With B3LYP-D4/C-PCM, we obtain for the aqueous Y(OH)F(H2O)-OY(OH)2(H2O) + HCl reaction (Y–O cleavage, Y2O3 cluster model) (3 further explicit waters, etchant at 1 mol/L, its parts already together, a path on which the metal first binds the new group) (remark: this method missed its lab check; the metal has fewer neighbors than in many solids, so may react far more easily than its film; the metal may hold too few waters; ωB97M-V's barriers on metals are below measured ones; forms with a further bridge, which can be much lower, were left out) a free energy difference at 25 °C between the two points that fix the ωB97M-V barrier (upper minus lower) of 42.7 kJ mol⁻¹.

With CCSD(T) with measured sublimation enthalpies, we obtain for the reaction IrCp(CO)2(g) + 5/2 N2H4(g) → Ir(s) + 5 HCN(g) + 2 CO(g) + 5 H2(g) a 298 K reaction enthalpy of 3.83 eV.

With r2SCAN meta-GGA, we obtain for an O monovacancy adjacent to a C-for-O substitution (V_O–C_O) in baddeleyite (zirconium oxide) (in its lowest form at each charge) (remark: its two charges lie on unlike sites or axes; not checked against measurements) a (2−/1−) level relative to the valence band maximum of 4.00 eV, a rate of change with pressure of E_T − E_V for the (-1/-2) level of 8 meV/GPa and a ∂(E_CBM − ε(-1/-2))/∂P of -8 meV/GPa.

With ωB97M-V/SMD//B3LYP-D4 with 12 explicit outer waters, we obtain for H⁺ release from aqueous [Cu(C2H3N3)(H2O)2]⁺ with elimination of H2O to form dissolved [Cu(C2H3N3)(OH)] (ligand, in any protonation state: 1,2,4-triazole) (remark: this method missed its lab check; the method's mean absolute error on like measurements is 1.6 log units; a structure keeps a stray imaginary mode) a pKa (25 °C) of 8.1 and a ΔG° of reaction at 25 °C of 46.3 kJ mol⁻¹.

Calculations on GaN(0001) fully covered by OH and H2O in a 3:1 ratio, one per top Ga site (1.05 nm² cell) with HSE06-D3(BJ)//r2SCAN+rVV10 (remark: the polar slab has an unscreened field; the slab has a lower form) yield a slab HOMO energy vs. vacuum of -7.20 eV and an E_LUMO of the slab relative to E_vac of -3.44 eV.

Calculations on an O monovacancy (V_O) in hexagonal lanthanum(III) oxide [P-3m1] (charge -1, spin 1/2, on the O site with 6 La at a mean 2.73 Å, about C3v symmetry, nucleus: La with 6 O at 2.34 to 2.73 Å, 6.13 Å from the atom with the most spin, mean of 3 alike) with DD-PBE0 on HSE06 geometries (remark: hardly checked against measurements for such a metal; this charge is never the stable one; the defect's images may have set the spin's place; the orbital term is left out, and may be large; the isotropic part lacks core polarization) yield a ¹³⁹La isotropic hyperfine coupling constant of -6.96 MHz and an anisotropic ¹³⁹La hyperfine coupling constant b (A∥ = a + 2b) of -0.70 MHz.

With HSE06 on r2SCAN geometries, we obtain for an In atom (bonded to 6 O at 2.07 to 2.40 Å) in amorphous indium-gallium oxide (3:1 In:Ga) (defect-free, quenched sample 3) (remark: such values missed their lab check, which had only other elements; a learned potential made the glass) a ¹¹⁵In quadrupole coupling C_Q (eQV_zz/h) of 215 MHz.

Calculations on gaseous TiI3⁺ (singlet, cation of: titanium triiodide) with ωB97X-D3(BJ) yield a harmonic vibrational wavenumber (mode 1 of 6, in increasing order) of 63 1/cm, a harmonic vibrational wavenumber (mode 2 of 6, in increasing order) of 63 1/cm, a harmonic vibrational wavenumber (mode 3 of 6, in increasing order) of 64 1/cm, a harmonic vibrational wavenumber (mode 4 of 6, in increasing order) of 266 1/cm, a harmonic vibrational wavenumber (mode 5 of 6, in increasing order) of 405 1/cm and a harmonic vibrational wavenumber (mode 6 of 6, in increasing order) of 405 1/cm.

With binary-encounter-Bethe (BEB) theory on Hartree-Fock orbitals with an ωB97M-V threshold, we obtain for gaseous Zn(CH2SiMe3)Cl (name: chloro(trimethylsilylmethyl)zinc) (remark: not checked against measurements) a maximum total electron-impact ionization cross section of 20.0 Å² and an E(σ_max) for electron-impact ionization of 73 eV.

With r2SCAN meta-GGA, we obtain for an O atom (bonded to 3 In and 1 Ga; 3.89 Å from the defect) at interstitial H (charge -1; as a hydroxyl; nearest metals Ga at 2.7 Å, In at 2.7 Å, In at 2.8 Å, In at 2.9 Å and In at 3.1 Å) in amorphous InGaZnO_x (In/Ga/Zn molar ratio 2/2/1) (remark: not checked against measurements; a learned potential made the glass; metals trap two of the electrons, and in HSE06 such forms are almost never as stable as charge +1; without the cell's charged background, about 0.2 eV higher per unit of positive charge; with the core hole its sign may differ) a ΔE_B(O 1s, initial state) with respect to the pristine-film O average of 0.49 eV and an initial-state oxygen 1s core-electron binding energy minus that of the same atom without the defect of -0.03 eV.

Calculations on an O atom (bonded to 2 Ga and 1 Zn; 3.47 Å from the defect) at an O vacancy (charge 0; the missing O was bonded to 2 Ga and 2 Zn; nearest metals Zn at 1.7 Å, Ga at 1.8 Å, Ga at 1.8 Å, Zn at 2.6 Å and Zn at 3.1 Å) in amorphous gallium-zinc oxide (1:1 Ga:Zn) with r2SCAN meta-GGA (remark: such values missed their lab check; a learned potential made the glass) yield a NQCC C_Q for ¹⁷O of 6.03 MHz and a η_Q of 0.60.

With HISS, we obtain for an Ag-for-Ti substitution (Ag_Ti) in rutile titania (net spin 0 μB at charge -1 and 1 μB at charge -2, in a metastable form at charge -2) (remark: the spin is unsure; a lower electronic state was found; depends on the cell's size; such values missed their lab check) an E_em for electron capture at q = -1 (vertical, if radiative) of 1.37 eV and a vertical photoionisation energy for electron release from charge state -2 of 3.85 eV.

Calculations on MoSSe on MoSe2 (bilayer, AbA BcB, S-Mo-Se bottom to top) (sites lettered from the bottom, anions in capitals, strained to a common lattice) with rev-vdW-DF2 (remark: not checked against measurements; sensitive to the choice of valence shells) yield an interlayer distance between facing atomic planes of 3.037 angstrom.

With r2SCAN with semicore states, we obtain for an O atom (bonded to 2 In and 2 Zn at 1.98 to 2.17 Å) in amorphous InGaZnO_x (In/Ga/Zn molar ratio 5/1/6) (defect-free, quenched sample 3) (remark: such values missed their lab check; a learned potential made the glass) a NQCC C_Q for ¹⁷O of -2.14 MHz.

With r2SCAN with HSE06 band edges, we obtain for Al on Hf's site in HfO2 [P42/nmc] (remark: this method missed its lab check) a q_max (stable charge states) of 1 e and a q_min (lowest stable charge state) of -1 e.

Calculations on a shorted metal-ferroelectric-metal structure of Pca2_1 Hf0.5Zr0.5O2(111) with Ru(0001) as top and bottom electrodes (6 cation planes thick, ordered alloy, hcp Ru strained to fit the film, abrupt single-domain model, polarization counted from cubic fluorite, with 1/4 O added for each outermost cation at its top interface, polarized away from the top interface) with PBEsol on r2SCAN+rVV10 geometries (remark: not checked against measurements) yield an E_z in the film (+z along the out-of-plane polarization) of 0.7 MV/cm.

With harmonic transition-state theory on rev-vdW-DF2, we obtain for *MoO(NH2)Cl3 → *MoOCl3 + *NH2 on β-Mo2N(001) (Mo/N-terminated) (remark: this method missed its lab check on barriers) a log10 of the forward rate coefficient in s⁻¹ at 200 °C of 4.2, a log10 of the forward rate coefficient in s⁻¹ at 300 °C of 5.8, a log10 of the forward rate coefficient in s⁻¹ at 400 °C of 6.9 and a log10(k_rev/s⁻¹) at 300 °C, per site at unit coverages of 3.8.

Calculations on a Pca2_1 Hf0.5Zr0.5O2 (011) slab in vacuum (8 cation layers) (polar axis c, Hf and Zr in alternate planes, with 3 NH3 taken up on each face per 37 Å² cell) with r2SCAN+rVV10 (remark: not checked against measurements; includes the effect of the field from its faces' net charge) yield a surface excess stress per side of the slab, parallel to the 5.25 Å cell axis (negative if compressive) of -1.88 N/m, an excess stress per surface transverse to the 5.25 Å cell edge (positive values tensile) of -1.31 N/m and a magnitude of the excess shear stress per face along the 5.25 Å cell edge of 0.01 N/m.

With r2SCAN ΔSCF on r2SCAN+rVV10 geometries, we obtain for an O atom (in a molecule with no bond to the surface; bonded to H and S; donating an H bond to O) of intact adsorbed MeSO3H on am-SiO2 with a surface OH concentration of 4.1 per nm² (coverage 0.69 per nm²) (remark: its lab check passed, but had no case like this; one small patch, and a learned potential made the glass; the surface is metastable, as it has a lower form) a BE(O 1s) relative to E_vac of the surface prior to adsorption (single-line experimental calibration) of 539.14 eV, a XPS chemical shift of O 1s from the substrate component of 0.94 eV, an initial-state contribution to the substrate-referenced oxygen 1s binding-energy shift of 0.71 eV and an O 1s final-state shift vs. the substrate line of 0.23 eV.

Calculations on La-substituted wurtzite GaN (16.7% cation-site substitution) ((0001) film at +2% biaxial strain, one quasi-random Ga40La8N48 cell, lowest unconstrained path found for polarization reversal in 48 formula units) with r2SCAN meta-GGA (remark: not checked against measurements) yield a ferroelectric switching barrier of 56.9 meV per formula unit.

With detailed balance with unit sticking on r2SCAN+rVV10//rev-vdW-DF2, we obtain for SiCl2F2 on the Co/Si-terminated (100) surface of CoSi (remark: the same calculation in rev-vdW-DF2 missed its lab check on binding energies; an adsorbed state has a lower form, perhaps behind a barrier; the slab's lower magnetic state isn't used) a log10 of the rate constant for desorption in s⁻¹ at 200 °C of 10.3, a log10 of the rate constant for desorption in s⁻¹ at 300 °C of 11.3 and a log10 of the rate constant for desorption in s⁻¹ at 400 °C of 11.9.

Calculations on a hexagonal ruthenium metal(30-32) slab [P63/mmc] (unreconstructed, terrace ending in a close pair of planes, vicinal to (10-11), lowest-energy edge termination in PBEsol, whose least coordinated atom is Ru with 8 neighbours) with LDA on rescaled PBEsol geometries (remark: not checked against measurements) yield a work function Φ of 5.2 eV. When Ru (hcp, P63/mmc) is measured, the work function is 4.71 eV (298 K).

Calculations on an isolated pair of neutral Si atoms (lowest electronic state found, relative to the separate atoms) with scalar-relativistic PBE0 (remark: not checked against measurements) yield an interatomic potential at 0.9 Å of 75.97 eV, an interatomic potential at 1 Å of 51.22 eV, an interatomic potential at 1.1 Å of 34.81 eV, an interatomic potential at 1.2 Å of 23.29 eV, an interatomic potential at 1.3 Å of 14.94 eV and an interatomic potential at 1.4 Å of 8.909 eV.

With RPBE at r2SCAN's lattice, we obtain for H in an interstitial position adjacent to H in an interstitial position (H_i–H_i) in w-aluminium nitride (charge 0, C3v symmetry, local vibrational mode: the 2nd highest of 3, a rattling of H2 mixed with its rotation, which is far from harmonic, 2-fold degenerate) a ν_harm of 1299 1/cm.

With transition-state theory on ωB97M-V//r2SCAN+rVV10, we obtain for the reaction SiH4(g) + Cl* → SiH3* + HCl(g) (exchange with a surface group; the two bonds swap partners) at a surface Si atom that is rebonded to a step on Cl-covered Si(001)-2×1 with rebonded SB steps (4.73 nm² cell) (remark: not checked against measurements) a lg(k/s⁻¹), adsorbed state → TS, at 800 °C of 3.1.

Calculations on the gas-phase dissociative electron attachment e⁻ + ZrMe → Zr⁻ + CH3 with r2SCAN-D4//ωB97X-D3(BJ) (remark: not checked against measurements; a ground state's spin is unsure; an atom's spin-orbit lowering may be too small) yield a thermodynamic threshold energy at 0 K of 1.98 eV.

With B2GP-PLYP-D3(BJ)//ωB97X-D3(BJ), we obtain for the gas-phase dissociative electron attachment e⁻ + Te(SiMe3) → Te + SiMe3⁻ (remark: not checked against measurements) a thermodynamic threshold energy at 0 K of 2.14 eV.

Calculations on the gas-phase dipolar dissociation e⁻ + B(CO) → CO⁺ + B⁻ + e⁻ with r2SCAN-D4//ωB97X-D3(BJ) (remark: not checked against measurements) yield a thermodynamic threshold energy at 0 K of 15.18 eV.

Calculations on gaseous Hf(EtCp)(NMe2)2⁻ (singlet, anion of: bis(dimethylamido)(ethylcyclopentadienyl)hafnium) with PBE0-D3(BJ)//ωB97X-D3(BJ) (remark: more diffuse functions might bind the anion more) yield a relative electronic energy of the triplet (singlet = 0) of 0.30 eV.

Calculations on rutile TiO2 with 3 Ga substituting for Ti and 1 Ga interstitial per 16 formula units (lowest arrangement found, stress-free, space group P1, the ideal rutile cell's axes a ≤ b, single domain at 0 K and fixed strain) with r2SCAN+rVV10 with PBEsol's Born charges and ε∞ (remark: this method missed its lab check; the rutile cell can't hold a distortion that may lower it; undoped rutile TiO2 comes out much too soft) yield a dielectric constant along c between fields of ±1 MV/cm of 52.3, an induced dipole moment per unit volume at 1 MV/cm along +c or −c, whichever is dielectrically stiffer of 4.50 μC cm⁻², an energy-storage density W at E = 1 MV/cm (E ∥ c, stiffer polarity) of 2.24 J/cm³, a field-induced polarization at 1 MV/cm along c (softer field polarity) of 4.59 μC cm⁻² and a U_stored (E = 1 MV/cm, E ∥ c, softer polarity) of 2.30 J/cm³.

With transition-state theory with Eckart tunneling on CCSD(T)//ωB97X-D3(BJ), we obtain for the metathesis reaction SiCl(CH3)3 + AlH3 → SiH(CH3)3 + AlH2Cl in the gas phase (remark: not checked against measurements) a log₁₀ of the second-order rate constant (cm³ molecule⁻¹ s⁻¹) in the infinite-pressure limit at 100 °C of -16.0, a log₁₀ of the second-order rate constant (cm³ molecule⁻¹ s⁻¹) in the infinite-pressure limit at 200 °C of -15.5, a log₁₀ of the second-order rate constant (cm³ molecule⁻¹ s⁻¹) in the infinite-pressure limit at 300 °C of -15.2 and a log₁₀ of the second-order rate constant (cm³ molecule⁻¹ s⁻¹) in the infinite-pressure limit at 400 °C of -14.9.

With r2SCAN meta-GGA, we obtain for Ba on Si's site in zinc-blende GeSi [F-43m] a shortest Ba–Ge bond length, q = 0 of 2.85 angstrom, a magnitude of the Ba displacement from its lattice site for defect charge 0 of 1.23 angstrom, a shortest Ba–Ge bond length, q = -1 of 3.02 angstrom, a magnitude of the Ba displacement from its lattice site for defect charge -1 of 1.24 angstrom, a shortest Ba–Ge bond length, q = -2 of 3.06 angstrom and a magnitude of the Ba displacement from its lattice site for defect charge -2 of 1.25 angstrom.